Simulation summary

Mg₄ZnS₄Se (#1) by PET-OMat-S (machine-learned potential) → lowest optical phonon frequency at Γ (imaginary shown as negative) 96.60 cm-1
intermetallic Sc₃Hf₂TiIr₆ (#65) by DFT-HSE06 → calculated band-gap energy 0.0 eV
Co2PdSe4 (P1), Cm order by DFT-r2SCAN → theoretical density 7.402 g/cm3, average nearest-neighbor distance ⟨dNN⟩ 2.378 Å
intermetallic Ta₂Nb₂Ru₅Co (#12) by DFT-r2SCAN → electronic density of states near the Fermi level (within about 0.4 eV) 0.575 states/eV per atom, total energy minus that of the Cm configuration in which 80% of pairs are unlike 6.191 meV/atom
SrGa₂P₂ (strontium gallium phosphide) (#194), same cell size and shape as SrAl₂P₂ by DFT-r2SCAN → average nearest-neighbor distance ⟨dNN⟩ 2.580 Å, average of the 4 shortest interatomic distances from the Ga site 2.460 Å
SrLa₃Te₄ (strontium lanthanum telluride) (#65) by TM → electronic density of states near the Fermi level (within about 0.2 eV) 0.592 states/eV per atom
C₁₀H₆N₂O₄ (#2), at p = 1.5 GPa by HSE06+D3(BJ) → calculated minimum direct band gap 2.943 eV
CrAg5P (P4/mmm) by OFR2 (remark: not the ground state) → electronic density of states near the Fermi level (within about 0.2 eV) 0.380 states/eV per atom, spin polarization near EF 28.38 %, highest spin moment of any atom 3.980 μB
MnP-type palladium monosilicide (#62), [010] axis strained by +2.25%, remaining dimensions unchanged by mTASK → electronic density of states near the Fermi level (within about 0.2 eV) 0.205 states/eV per atom
strontium fluorotitanate (SrTiF₆) (#166) by DFT-r2SCAN → calculated band-gap energy 4.9 eV
intermetallic V₆AlSn (#200) by MS-PBEl → magnetic moment 0.3 μB/atom
Ni₈B₃C (#89), (110) biaxial strain, ε = -1.2% by DFT-PBEsol → electronic density of states near the Fermi level (within about 0.4 eV) 0.628 states/eV per atom, strain-induced change in total energy 3.642 meV/atom, average in-plane stress (σxx + σyy)/2 (tensile > 0) -5.880 GPa
HfTi₄S₁₀ (hafnium titanium sulfide) (#164), (0001) biaxial strain, ε = +1.5% by r²SCAN+D3(BJ) → volume 20 Å³ per atom
Ag₃AlGa₂S₆ (silver aluminum gallium sulfide) (#159) by HSEsol (remark: doubtful: it includes the strain energy of another functional's geometry) → total energy minus that of the P31m configuration in which 67% of pairs are unlike -0.074 meV/atom
Na2ScTiO4 (P2/m) by optB88-vdW → magnetic moment 0.1 μB/atom
intermetallic Ni₇Sn (#187) by GAM → magnetic moment 0.4 μB/atom